Simulation summary

PET-OMat-S (machine-learned potential) predicts that ZrIn3CN3 in Pm-3m has an energy of mixing from In4CN3 and Zr4CN3 in the Pm-3m structure of 37.97 meV/atom. DFT-LDA predicts that Zr3InCN3 in P4/mmm (remark: doubtful: it includes the strain energy of another functional's geometry) has an energy of mixing from In4CN3 and Zr4CN3 in the Pm-3m structure of 82.31 meV/atom.